Compound & Space group & Functional & Electrons per atom (filled shells, Rb 4p) & Band centre from the valence band top (filled shells, Rb 4p) [eV] & Electrons per atom (filled shells, Si 3p) & Band centre from the valence band top (filled shells, Si 3p) [eV] & Electrons per atom (filled shells, O 2p) & Band centre from the valence band top (filled shells, O 2p) [eV] \\
\hline
Rb2Si2O5 & C2/c, no. 15 & DFT-r2SCAN & 6.0 & -8.92 & 1.0 & -4.57 & 5.2 & -2.49 \\